{"formula": "SnCrKTe3", "sg": "P2_1/m", "xc": "r²SCAN+rVV10", "mean Bader basin volume (K) [Å³]": 22.8, "mean Bader basin volume (Cr) [Å³]": 12.7, "mean Bader basin volume (Sn) [Å³]": 30.2, "mean Bader basin volume (Te) [Å³]": 42.6}